an estimate of Ce³⁺'s light (r2SCAN+U ΔSCF and a learned potential's force constants, scaled to measurement) predicts that AlSr3O4F in #140 has a predicted energy of the 5d–4f luminescence of Ce³⁺ of 3.20 eV.

r2SCAN+rVV10 predicts that InScNa2S4 in #10 has a magnetization M of 0.00 μ_B/atom.

r2SCAN+U+rVV10 gives VSbO5 in #62 an enthalpy of formation of -1.92 eV atom⁻¹.

r2SCAN predicts that the B33 NiHf (111) surface in #63 (spin-paired calculation) has an electron work function of 4.06 eV.

r2SCAN+rVV10 gives Ba2CaAs2 in P21/c a magnetization M of 0.00 μ_B/atom.

band alignment in G0W0 (on r2SCAN's bands) gives the (010) surface of PbBi2Sc2SnO12 in Cmm2 an ionization energy (G0W0) of 8.87 eV and a depth of the G0W0 conduction band minimum below the vacuum level at the most stable surface of 6.70 eV.

r2SCAN+rVV10 predicts that Ru2CsSb2 in #139 has an atomic volume of 27.6 Å³ per atom.

r2SCAN predicts that the NiTaB2 (114) surface in #141 has an electron work function of 4.72 eV.

LDA predicts that Ni3Ga2Sb in P6/mmm has an enthalpy of formation of -0.35 eV atom⁻¹.

r2SCAN+U+rVV10 predicts that Cu2SO4 in #141 has an enthalpy of formation of -1.02 eV atom⁻¹. When Cu2SO4 (Fddd) is measured, the formation enthalpy is -179.6 kcal/mol, or -1.113 eV/atom (298 K).

r2SCAN gives KNi5Ge3 in P4/mmm an enthalpy of formation of -0.20 eV atom⁻¹.

r2SCAN+U predicts that the (001) surface of β-MoO3 in P21/c has an IP of 7.99 eV. In experiments on MoO3 (Pnma), the ionisation energy is 9.5 eV.

r2SCAN predicts that the NiCoSi4 (11-20) surface in #166 (spin-paired calculation) has an electron work function of 5.03 eV.

r2SCAN predicts that Al3Ga8Ca12Si12AsN36 in #1 has an atomic volume of 12.0 Å³ per atom.

r2SCAN+rVV10, without spin-orbit coupling, over all directions predicts that SnYF7 in #4 has an electron effective mass of 0.83 m0.

the study of adsorption in BEEF-vdW (on RPBE's structures) predicts that the PtSi2 (111) surface in #14 (slab: large) has a standard deviation of the hydrogen adsorption energy over the BEEF-vdW ensemble of 0.06 eV, a standard deviation σ_BEEF of the binding energy of adsorbed CO of 0.12 eV and a σ_BEEF-vdW(ΔE_ads(H) − ΔE_ads(CO)) of 0.07 eV.